PBE+D3(BJ) run on In5AlBi6 (P-4m2) (remark: doubtful) finished: density of electronic states g(E) within roughly 0.4 eV on either side of the Fermi level = 0.249 states/eV per atom